Computed values

a-SiOC (9 at.% C, H-free, Si42C10O64 supercell), reaction Si-O + CH3OH → Si-OCH3 + H-O of one molecule with one Si-O bond, local geometry of one site selected for a low transition state: Si–O 1.67 Å, Si–O–Si 133°, 4 O nearest neighbours at the attacked Si, 2 Si at the leaving O
functional: transition-state theory on r2SCAN+rVV10
remark: not checked against measurements; the glass is a bond-switching model; other bonds change too; may be several orders of magnitude too high; includes the molecule's move from another atom, where it may react more easily; no tunnelling or back reaction
log₁₀ of the elementary-step rate constant in s⁻¹ once the molecule has reached the bond, at 25 °C: 5.6

amorphous phase of InGaZnO4, reaction In-O + H2 → In-H + H-O of one molecule with one In-O bond, a single representative In–O bond, 2.18 Å, whose attacked In has 5 O nearest neighbours and whose leaving O has 1 Ga, 1 Zn and 1 In at angles of 114° and 126° to it
functional: transition-state theory on r2SCAN+rVV10
remark: not checked against measurements; a learned potential made the glass; may be several orders of magnitude too high; the search is unsure in glasses with a metal; reducing the cations instead may be far more favourable; no tunnelling or back reaction
log₁₀ of the elementary-step rate constant in s⁻¹ once the molecule has reached the bond, at 25 °C: 6.4
log10 per-bond rate (s⁻¹, equilibrated with 1 bar of gas, 25 °C): -22.0

amorphous phase of Nb2O5, reaction Nb-O + H2S → Nb-SH + H-O of one molecule with one Nb-O bond, local geometry of one site selected for a low transition state: Nb–O 2.01 Å, Nb–O–Nb 151°, 5 O nearest neighbours at the attacked Nb, 2 Nb at the leaving O
functional: transition-state theory on r2SCAN+rVV10
remark: not checked against measurements; a learned potential made the glass; other bonds change too; may be several orders of magnitude too high; the search is unsure in glasses with a metal; the attacked bond doesn't fully break; no tunnelling or back reaction
log₁₀ of the elementary-step rate constant in s⁻¹ once the molecule has reached the bond, at 25 °C: 7.3
log10 per-bond rate (s⁻¹, equilibrated with 1 bar of gas, 25 °C): 2.4

H diffusion into the Rh(100) surface, adsorbed hydrogen at 10.4 atoms/nm² (6 per cell), the least strongly bound atom going from its preferred site ≤2.15 Å deep on to the preferred site 2.15–4.3 Å deep, co-adsorbates left on the surface, classical hopping without tunneling
functional: rev-vdW-DF2 + harmonic transition-state theory
remark: not checked against measurements; the saddle leads to a state with another adatom moved
common logarithm of the first-order rate constant (s⁻¹) at 200 °C: 8.1
common logarithm of the first-order rate constant (s⁻¹) at 300 °C: 8.9
common logarithm of the first-order rate constant (s⁻¹) at 400 °C: 9.5

O in-diffusion at the Si-terminated (10-11) surface of hexagonal MoSi2, 1.4 O atoms per nm², from the lowest-energy adsorption site to the lowest-energy subsurface site at depth ≤ 2.15 Å
functional: RPBE + harmonic transition-state theory on rescaled rev-vdW-DF2 geometries and vibrations
remark: not checked against measurements; the saddle leads to a state with a displaced host atom
common logarithm of the first-order rate constant (s⁻¹) at 200 °C: -15.5
common logarithm of the first-order rate constant (s⁻¹) at 300 °C: -10.5
common logarithm of the first-order rate constant (s⁻¹) at 400 °C: -7.0

outward diffusion of H at the Ru(10-10) surface, the most weakly bound atom of an adsorbed layer of 14.4 H atoms/nm² (10 per cell), with the others left on the surface, from its most stable site up to 2.15 Å deep to that on the surface, no tunneling
functional: rev-vdW-DF2 + harmonic transition-state theory
remark: not checked against measurements; the saddle leads to a state with another adatom moved
common logarithm of the first-order rate constant (s⁻¹) at 200 °C: 8.4
common logarithm of the first-order rate constant (s⁻¹) at 300 °C: 9.3
common logarithm of the first-order rate constant (s⁻¹) at 400 °C: 9.8

amorphous phase of Hf2Si2O5N2, reaction Hf-O + NH3 → Hf-NH2 + H-O of one molecule with one Hf-O bond, attack on Hf bonded to 6 O, cleaving one 1.96 Å bond to O that bridges 2 Hf at 147°, site chosen for low product energy
functional: transition-state theory on r2SCAN+rVV10
remark: not checked against measurements; a learned potential made the glass; other bonds change too; may be several orders of magnitude too high; the search is unsure in glasses with a metal; includes the molecule's move from another atom, where it may react more easily; the attacked bond doesn't fully break; no tunnelling or back reaction
log₁₀ of the elementary-step rate constant in s⁻¹ once the molecule has reached the bond, at 25 °C: -7.8

amorphous phase of GeSe2, reaction Se-Se + CH3OH → Se-OCH3 + H-Se of one molecule with one Se-Se bond, at one 2.36 Å bond picked for a low transition state, with the attacked Se bonded to 1 Ge and 1 Se, and the leaving Se to 1 Se and 1 Ge at an angle of 101° to the bond
functional: transition-state theory on r2SCAN+rVV10
remark: not checked against measurements; a learned potential made the glass; may be several orders of magnitude too high; a higher saddle may lie on the way; no tunnelling or back reaction
log₁₀ of the elementary-step rate constant in s⁻¹ once the molecule has reached the bond, at 25 °C: -14.3
log10 per-bond rate (s⁻¹, equilibrated with 1 bar of gas, 25 °C): -16.9

N ingress at the Al-terminated (100) face of NiAl, most weakly bound N adatom at a coverage of 4.5 atoms/nm² (3 per cell), the rest remaining adsorbed, from its most stable surface site to its most stable subsurface site within 2.15 Å of the surface
functional: BEEF-vdW + harmonic transition-state theory on rescaled rev-vdW-DF2 geometries and vibrations
remark: not checked against measurements
common logarithm of the first-order rate constant (s⁻¹) at 200 °C: -7.4
common logarithm of the first-order rate constant (s⁻¹) at 300 °C: -3.9
common logarithm of the first-order rate constant (s⁻¹) at 400 °C: -1.4

inward diffusion of B at the Al-terminated gamma-TiAl(110) surface, indices of the four-atom cell, 1.5 B atoms/nm², from its most stable site on the surface to that up to 2.15 Å deep
functional: rev-vdW-DF2 + harmonic transition-state theory
remark: not checked against measurements
common logarithm of the first-order rate constant (s⁻¹) at 200 °C: 1.9
common logarithm of the first-order rate constant (s⁻¹) at 300 °C: 3.8
common logarithm of the first-order rate constant (s⁻¹) at 400 °C: 5.2

O diffusion into the W(100) surface, 1.2 O nm⁻², initial state: lowest-energy site ≤ 2.15 Å deep, final state: lowest-energy site 2.15–4.3 Å deep
functional: RPBE + harmonic transition-state theory on rescaled rev-vdW-DF2 geometries and vibrations
remark: the same calculation in rev-vdW-DF2 missed its lab check
common logarithm of the first-order rate constant (s⁻¹) at 200 °C: 7.3
common logarithm of the first-order rate constant (s⁻¹) at 300 °C: 8.2
common logarithm of the first-order rate constant (s⁻¹) at 400 °C: 8.8

Si diffusion into the Ir(111) surface, 1.7 Si atoms/nm², from the most stable surface site to the most stable site 2.15–4.3 Å below the surface
functional: r2SCAN+rVV10 + harmonic transition-state theory on rescaled rev-vdW-DF2 geometries and vibrations
remark: not checked against measurements; the saddle leads to a state with a displaced host atom
common logarithm of the first-order rate constant (s⁻¹) at 200 °C: -39.9
common logarithm of the first-order rate constant (s⁻¹) at 300 °C: -30.8
common logarithm of the first-order rate constant (s⁻¹) at 400 °C: -24.4